Task: estimate the HSE06 hybrid DFT result for Co on Ge's site in diamond-cubic Ge (space group Fd-3m) (in its lowest form at each charge).
Answer: V_rel (q = -1, EF = VBM) -1.2 Å³, relaxation volume in charge state -1 with the Fermi level at the conduction band minimum -9.3 Å³, change in formation energy per unit tensile biaxial strain in the (001) plane for charge state -1 with the Fermi level at the valence band maximum 7 meV/%, dE_f/dε for uniaxial stress ∥ [110] (ε > 0 in tension, q = -1, EF = E_VBM, min. over orientations) -22 meV/% and strain coefficient of the formation energy (tension positive) for uniaxial loading along [110] with free lateral relaxation, most positive over orientations, charge -1, Fermi level at EV 29 meV/%

Q: What does r2SCAN+rVV10 give for a free-standing Hf0.5Zr0.5O2 slab (parent phase: monoclinic P21/c, orientation: (010), cation layers: 6) (Hf and Zr in alternate planes, at +1.5% biaxial strain, bare) (remark: not checked against measurements; the k-mesh can miss a band edge)?
A: The average ionization potential of the two surfaces is 8.11 eV, the average electron affinity (EA) of the top and bottom surfaces is 4.08 eV and the theoretical VBM–CBM gap (counting any surface states) is 4.03 eV.

Q: What does a mean-field microkinetic model on r2SCAN+rVV10//rev-vdW-DF2 (worse than guessing on published processes) give for Ir grown by thermal ALD on Ir(111) from alternating pulses of (EtCp)Ir(CO)2 and H2O2 (doses: 10 Pa for 2 s then 100 Pa for 10 s, with 5 s purges) (remark: this model missed its lab check; the precursor already loosens a ligand as it lands; the model has no sink for the precursor's carbon, so any that stays limits growth)?
A: The T_low of the atomic layer deposition window, scanned from 50 to 400 °C is 325 °C.

Task: estimate the r2SCAN+rVV10 result for 2L WS2 (R-type, AbA BcB → AbA CaC sliding) (sites lettered from the bottom, anions in capitals) (remark: this method missed its lab check).
Answer: domain wall (DW) width (shear type, Frenkel-Kontorova estimate) 4.53 nm